compound & space group & method & result \\
\hline
tetragonal Sc₅IrAu₄ & #123 & r2SCAN & states at the Fermi level per eV per atom of its element (Sc 3d) 0.67; states at the Fermi level per eV per atom of its element (Ir 5d) 0.63; states at the Fermi level per eV per atom of its element (Au 5d) 0.095 \\
VWMn4 & F-43m & r2SCAN & states at the Fermi level per eV per atom of its element (V 3d) 1.43; states at the Fermi level per eV per atom of its element (W 5d) 0.87; states at the Fermi level per eV per atom of its element (Mn 3d) 0.77 \\
cubic MgZn₄Ge & #216 & r2SCAN & states at the Fermi level per eV per atom of its element (Zn 3d) 0.013; states at the Fermi level per eV per atom of its element (Ge 4s) 0.043; states at the Fermi level per eV per atom of its element (Ge 4p) 0.52 \\
tetragonal Y₂IrSn & #123 & r2SCAN & states at the Fermi level per eV per atom of its element (Y 4d) 0.53; states at the Fermi level per eV per atom of its element (Ir 5d) 0.87; states at the Fermi level per eV per atom of its element (Sn 5s) 0.035; states at the Fermi level per eV per atom of its element (Sn 5p) 0.28 \\
Y6In5Sn & Immm & r2SCAN & states at the Fermi level per eV per atom of its element (Y 4d) 0.56; states at the Fermi level per eV per atom of its element (In 5s) 0.075; states at the Fermi level per eV per atom of its element (In 5p) 0.23; states at the Fermi level per eV per atom of its element (Sn 5s) 0.073; states at the Fermi level per eV per atom of its element (Sn 5p) 0.22 \\
orthorhombic HfCrCo & #38 & r2SCAN & states at the Fermi level per eV per atom of its element (Hf 5d) 0.60; states at the Fermi level per eV per atom of its element (Cr 3d) 0.91; states at the Fermi level per eV per atom of its element (Co 3d) 0.88 \\
monoclinic Cu₂Au₈Al & #12 & r2SCAN & states at the Fermi level per eV per atom of its element (Cu 3d) 0.11; states at the Fermi level per eV per atom of its element (Au 5d) 0.077; states at the Fermi level per eV per atom of its element (Al 3p) 0.37 \\
CaPt2Al3 & C2/m & r2SCAN & states at the Fermi level per eV per atom of its element (Ca 3d) 0.39; states at the Fermi level per eV per atom of its element (Pt 5d) 0.18; states at the Fermi level per eV per atom of its element (Al 3p) 0.39 \\
Ag2Zn4Al5 & Pbam & r2SCAN & states at the Fermi level per eV per atom of its element (Ag 4d) 0.053; states at the Fermi level per eV per atom of its element (Zn 3d) 0.011; states at the Fermi level per eV per atom of its element (Al 3p) 0.26 \\
monoclinic Ca₃Rh₂Ge₄ & #12 & r2SCAN & states at the Fermi level per eV per atom of its element (Ca 3d) 0.39; states at the Fermi level per eV per atom of its element (Rh 4d) 0.55; states at the Fermi level per eV per atom of its element (Ge 4s) 0.043; states at the Fermi level per eV per atom of its element (Ge 4p) 0.46 \\
gamma-gallium & - & r2SCAN & states at the Fermi level per eV per atom of its element (Ga 4s) 0.065; states at the Fermi level per eV per atom of its element (Ga 4p) 0.22 \\
rhombohedral Zr₂Ti₃Ru & #166 & r2SCAN & states at the Fermi level per eV per atom of its element (Zr 4d) 0.98; states at the Fermi level per eV per atom of its element (Ti 3d) 1.12; states at the Fermi level per eV per atom of its element (Ru 4d) 0.10 \\
ScZrRuRh & P4mm & r2SCAN & states at the Fermi level per eV per atom of its element (Sc 3d) 0.24; states at the Fermi level per eV per atom of its element (Zr 4d) 0.30; states at the Fermi level per eV per atom of its element (Ru 4d) 0.12; states at the Fermi level per eV per atom of its element (Rh 4d) 0.32 \\
orthorhombic TaFeP₂ & #62 & r2SCAN & states at the Fermi level per eV per atom of its element (Ta 5d) 0.45; states at the Fermi level per eV per atom of its element (Fe 3d) 0.85; states at the Fermi level per eV per atom of its element (P 3p) 0.11 \\
tetragonal Y₄RhAu₃ & #123 & r2SCAN & states at the Fermi level per eV per atom of its element (Y 4d) 0.62; states at the Fermi level per eV per atom of its element (Rh 4d) 0.43; states at the Fermi level per eV per atom of its element (Au 5d) 0.087 \\
hexagonal PrRh₆Ge₄ & #187 & r2SCAN & states at the Fermi level per eV per atom of its element (Pr 5d) 0.34; states at the Fermi level per eV per atom of its element (Rh 4d) 0.43; states at the Fermi level per eV per atom of its element (Ge 4s) 0.046; states at the Fermi level per eV per atom of its element (Ge 4p) 0.14 \\